With DFT-PBEsol, we obtain for Fe substituting for Al (site 1 of 2) in In4Al2P3As3 [P3m1] (1 in 8) a substitution energy E_sub of 2.38 eV.
With mBEEF, we obtain for Sr substituting for La in Mg9LaY2 [R-3m] (1 in 4) (remark: doubtful: it includes the strain energy of another functional's geometry) a substitution energy E_sub of 0.11 eV.
With hybrid DFT (HSE06), we obtain for a Te-for-Cl substitution (site 2 of 2) in Fr2AsCl5 [I4mm] (1 in 20) a substitution energy E_sub of 2.68 eV.
With DFT (r2SCAN), we obtain for an O-for-F substitution in MnCaCs2F6 [Fm-3m] (1 in 18) a substitution energy E_sub of 2.44 eV.
Calculations on a Mo-for-As substitution in Cu3AsS4 [Pmn21] (1 in 4) with DFT (LDA) (remark: doubtful: it includes the strain energy of another functional's geometry) yield a substitution energy E_sub of -1.22 eV.
Calculations on Bi substituting for Se (next to 3 Cd and 1 Ga) in AgCd2GaS2Se2 [Cm] (1 in 8) with PET-OMat-S+D3(BJ) (machine-learned potential) yield a substitution energy E_sub of 2.27 eV.
With hybrid DFT (HSE06), we obtain for a Fe-for-Al substitution (next to 6 Al and 8 Ru) in Al3Ru2 [I4/mmm] (1 in 15) (remark: doubtful: it includes the strain energy of another functional's geometry) a substitution energy E_sub of 1.43 eV.
Calculations on an In-for-Bi substitution in BiY2O2 [I4/mmm] (1 in 5) with DFT (LDA) (remark: doubtful: it includes the strain energy of another functional's geometry) yield a substitution energy E_sub of 1.30 eV.
With DFT (LDA), we obtain for a H-for-O substitution (1-fold site) in Ag3AsO4 [R3c] (1 in 16) (remark: doubtful: it includes the strain energy of another functional's geometry) a substitution energy E_sub of 2.67 eV.
With DFT (LDA), we obtain for a Zn-for-Ga substitution (site 1 of 2) in ordered Ga0.75Al0.25P [C2221] (1 in 12) (remark: doubtful: it includes the strain energy of another functional's geometry) a substitution energy E_sub of 0.92 eV.
With SCAN+rVV10, we obtain for a Hg-for-Ag substitution in Ag2CaS2 [P-3m1] (1 in 18) (remark: doubtful: it includes the strain energy of another functional's geometry) a substitution energy E_sub of 1.18 eV.
Calculations on a Pb-for-In substitution in InAsO4 [Cmcm] (1 in 8) with MS-PBEl (remark: doubtful: it includes the strain energy of another functional's geometry) yield a substitution energy E_sub of 2.30 eV.
Calculations on a Sn-for-As substitution (next to 1 Al, 1 Ga and 2 In) in AlGaInAs3 [C2] (1 in 18) with hybrid DFT (HSE06) yield a substitution energy E_sub of 2.11 eV.
With DFT (r2SCAN), we obtain for a Rb-for-Na substitution (site 1 of 2) in Na2KSbCl6 [R3] (1 in 8) (remark: doubtful: it includes the strain energy of another functional's geometry) a substitution energy E_sub of -0.01 eV.
Calculations on an Ag-for-Pb substitution in CsCl-type PbLi (1 in 16) with DFT (r2SCAN) (remark: doubtful) yield a substitution energy E_sub of 0.39 eV.
Calculations on a Lu-for-Sc substitution (9-fold site) in SnRu5Sc6 [C2/m] (1 in 12) with DFT-PBEsol yield a substitution energy E_sub of 0.42 eV.
Calculations on a Se-for-S substitution (site 2 of 8) in SnTi2ZrS8 [P3m1] (1 in 24) with DFT (LDA) (remark: doubtful: it includes the strain energy of another functional's geometry) yield a substitution energy E_sub of 0.68 eV.
With HSE06+D3(BJ), we obtain for a Pt-for-Ta substitution in 2H-TaSe2 [P63/mmc] (1 in 8) (remark: doubtful: it includes the strain energy of another functional's geometry) a substitution energy E_sub of 1.65 eV.
Calculations on a Br-for-F substitution (site 2 of 6) in TiBa2OF6 [Cc] (1 in 24) with DFT (r2SCAN) (remark: doubtful: it includes the strain energy of another functional's geometry) yield a substitution energy E_sub of 3.60 eV.
Calculations on a Mg-for-Ag substitution (next to 6 Al and 3 Y) in AlAgY [P31m] (1 in 9) with DFT-PBEsol yield a substitution energy E_sub of 0.97 eV.
With r2SCAN+D4, we obtain for a Sb-for-Hg substitution in HgCd5SeTe5 [P3m1] (1 in 4) (remark: doubtful: it includes the strain energy of another functional's geometry) a substitution energy E_sub of 1.70 eV.
With SevenNet-0 (machine-learned potential), we obtain for Ag substituting for Cu in HfCu4Al [F-43m] (1 in 16) a substitution energy E_sub of 0.61 eV.
With r2SCAN+rVV10, we obtain for an Ag-for-Cu substitution in Zn3Cu2Hf3 [P-62m] (1 in 6) a substitution energy E_sub of 0.85 eV.
Calculations on a P-for-As substitution in ordered Sc5Sb1.5As1.5 [P-62m] (1 in 6) with PET-MAD-S 1.6 (machine-learned potential) yield a substitution energy E_sub of -0.01 eV.